crystal & case & functional & remark & result \\
\hline
Si(100)-(2×1):Cl with one Cl per dimer atom & etch step (*Si)2(*SiCl)SnCl → the surface without it + SnCl2(g) (SnCl2 leaving, with its neighbour's Cl; Sn in place of the reacting Si atom), 1.18 nm² cell & r2SCAN+rVV10 & not checked against measurements; for the first to leave a perfect terrace & reaction energy to the adsorbed final state, before desorption 3.90 eV \\
the reaction H2O* → OH* + H* on Ir(211) precovered with 1.6 acac per nm² & 1.82 nm² cell, acac: acetylacetonate & r2SCAN+rVV10//rev-vdW-DF2 & not checked against measurements; the layer rearranges into a lower form than its reference; the layer has a lower arrangement that the search missed; the search may have missed a lower arrangement of the layer & surface reaction energy ΔE, each adsorbate in its own cell -0.61 eV \\
the reaction H2O* → OH* + H* on Rh(211) precovered with 1.7 acac per nm² & 1.78 nm² cell, acac: acetylacetonate & RPBE//rev-vdW-DF2 & not checked against measurements & surface reaction energy ΔE, each adsorbate in its own cell -0.16 eV \\
fully dehydroxylated α-quartz SiO2(0001) surface terminated by siloxane bridges & reaction H2S → SH* + H* (dissociative adsorption), 1.44 nm² cell & r2SCAN+rVV10 & not checked against measurements & reaction energy from separated reactants to product at the most stable site found -0.15 eV \\
SiH2I2* → SiH2I* + I* on NiSi(111) (Ni/Si-terminated) with 1.9 nm⁻² of preadsorbed acetylacetonate & 1.54 nm² cell, acac: acetylacetonate & optB88-vdW//rev-vdW-DF2 & not checked against measurements & surface reaction energy ΔE, each adsorbate in its own cell -1.17 eV \\
CNH2* → CNH* + H* on Al/Cu-terminated θ-CuAl2(101) & - & RPBE//rev-vdW-DF2 & not checked against measurements & surface reaction energy ΔE, each adsorbate in its own cell -0.13 eV \\
clean InAs(110) & etch step (*As)(*AsH)(*F)InF2 → the surface without it + InF3(g) (InF3 leaving; once the site has reacted with 3 HF), 1.57 nm² cell & r2SCAN+rVV10 & not checked against measurements; it's only for a move to another site & reaction energy excluding product desorption 0.27 eV \\
the reaction CH3CH2CH2* → CH3CHCH2* + H* on Si/Ti-terminated Ti5Si3(0001) & - & r2SCAN+rVV10//rev-vdW-DF2 & not checked against measurements; run without spin, with rev-vdW-DF2's change with spin added; the program warned about an electronic state & surface reaction energy ΔE, each adsorbate in its own cell -0.73 eV \\
process Hf(NH3)Cl3(a) → Hf(HCl)(NH2)Cl2(a) at the Hf/N-terminated HfN(100) surface & - & rev-vdW-DF2 & this method puts whole depositions too far uphill & surface reaction energy ΔE, each adsorbate in its own cell 1.61 eV \\
Ru(0001) with 4.0 I per nm² on its terrace & etch step *RuI + *I → RuI2(g) (the Ru is an adatom, and takes I from the terrace), 1.01 nm² cell & r2SCAN+rVV10 & not checked against measurements; the open-shell product is less sure & E_rxn to the isolated products 5.53 eV; desorption energy of the volatile product 5.34 eV; product desorption energy from the most stable adsorption geometry found 5.86 eV \\
reaction Zr(C2H4)Cp2Cl* → ZrCp2Cl* + C2H4* on Al-terminated D023-ZrAl3(110) & - & r2SCAN+rVV10//rev-vdW-DF2 & this method puts whole depositions too far uphill & surface reaction energy ΔE, each adsorbate in its own cell -0.38 eV \\
reaction Al(dmap)Cl* → Al(dmap)* + Cl* on Al-terminated Ni2Al3(10-11) & dmap: 1-dimethylamino-2-propoxide & r2SCAN+rVV10//rev-vdW-DF2 & this method puts whole depositions too far uphill & surface reaction energy ΔE, each adsorbate in its own cell 0.05 eV \\
the reaction RuCl2(CO)2* → RuCl2(CO)* + CO* on Al/Ru-terminated RuAl(110) & - & rev-vdW-DF2 & this method puts whole depositions too far uphill & surface reaction energy ΔE, each adsorbate in its own cell 0.00 eV \\
bond scission in Ta(CH3)2(NH)Cl* to give Ta(CH3)2Cl* and NH* on the N-terminated ε-TaN(10-11) slab & - & rev-vdW-DF2 & this method puts whole depositions too far uphill & surface reaction energy ΔE, each adsorbate in its own cell 0.20 eV \\
reaction Co(tmeda)Cl* → Co(tmeda)* + Cl* on Co/Si-terminated CoSi2(110) & tmeda: tetramethylethylenediamine & r2SCAN+rVV10//rev-vdW-DF2 & this method puts whole depositions too far uphill & surface reaction energy ΔE, each adsorbate in its own cell -0.70 eV \\
dissociation of adsorbed CNH2 into CNH* and H* on Si-terminated Mo5Si3(110) & - & rev-vdW-DF2 & not checked against measurements & surface reaction energy ΔE, each adsorbate in its own cell 0.39 eV \\
reaction NiH(tmeda)Cl* + H* → Ni(tmeda)Cl* + H2* on Al-terminated NiAl(100) & tmeda: tetramethylethylenediamine & RPBE//rev-vdW-DF2 & this method puts whole depositions too far uphill & surface reaction energy ΔE, each adsorbate in its own cell 0.90 eV \\
bare Ge(111), with adatoms and rest atoms (2×2) & etch step ClF3(g) → ClF (near the surface, with no covalent bond to it) + 2 F (each on 1 Ge) (ClF3 breaking its Cl-F bond), 1.66 nm² cell & r2SCAN+rVV10 & not checked against measurements & E(product) − E(separated reactants) -5.75 eV \\
TiN(111), with a full layer of NH in the places of the next N & reaction N-H* + Sn(NMe2)4 → N-Sn(NMe2)3* + HNMe2 (first ligand exchange), 0.93 nm² cell & RPBE//r2SCAN+rVV10 & not checked against measurements & overall reaction energy, from separated reactants to separated products 0.52 eV; pre-desorption reaction energy, from separated reactants to adsorbed products 1.01 eV; desorption energy of the gas-phase product -0.49 eV \\
the reaction HCOOH* + F* → HCOO* + HF* on Mo(321) precovered with 10.8 F per nm² & 1.11 nm² cell & r2SCAN+rVV10//rev-vdW-DF2 & not checked against measurements & surface reaction energy ΔE, each adsorbate in its own cell 0.22 eV \\
SiH3CH3(ads) → CH3(ads) + SiH3(ads) on Si-terminated MoSi2(112) (tetragonal phase) precovered with 16.9×10¹⁴ F atoms/cm² & 1.24 nm² cell & RPBE//rev-vdW-DF2 & not checked against measurements; the surface itself rearranges; the layer rearranges into a higher form than its reference, and a lower one may exist; the layer has a lower arrangement that the search missed; may include a further rebuilding of the surface & surface reaction energy ΔE, each adsorbate in its own cell 2.01 eV \\
cleavage of CH3NCCH2* into CH2CNCH2* and H* on Al/Cu-terminated η2-CuAl(001) (setting with b shortest and a longest) & - & optB88-vdW//rev-vdW-DF2 & not checked against measurements & surface reaction energy ΔE, each adsorbate in its own cell 0.55 eV \\
Zr2Al2O7 in non-crystalline form & reaction Al-O + H2 → Al-H + H-O of one molecule with one Al-O bond, mean over 3 typical bonds & PBE0-D3(BJ) on r2SCAN+rVV10 geometries & the same calculation in r2SCAN+rVV10 missed its lab check on reaction energies; a learned potential made the glass; the search is unsure in glasses with a metal; many such bonds gave no path; at some sites the attacked bond doesn't fully break & overall reaction energy from the free gas molecule and guest-free glass to the product (negative if downhill) 1.15 eV \\
Si(001) 2x1 (rest of the surface covered with H) & reaction Ga(CH3)2* + H* → GaCH3* + CH4(g) (elimination from an adsorbed fragment; the group's CH3 leaves with the other site's H) at neighbouring atoms of two dimers in one row (Ge-Ga(CH3)2 and Ge-H), 2.36 nm² cell & r2SCAN+rVV10 & not checked against measurements & ΔE_rxn (to separated products) 0.13 eV; ΔE_rxn to the adsorbed products, prior to product desorption -0.02 eV; E_des of the gas-phase product 0.15 eV \\
Pd(111) with its terrace covered by 3.8 Cl per nm² & etch step *PdCl + *Cl → PdCl2(g) (the Pd is an adatom, and takes Cl from the terrace), 1.05 nm² cell & r2SCAN+rVV10 & not checked against measurements; r2SCAN+rVV10's magnetism here may be an artefact; the open-shell product is less sure & E_rxn to the isolated products 3.52 eV; desorption energy of the volatile product 3.98 eV; product desorption energy from the most stable adsorption geometry found 4.21 eV \\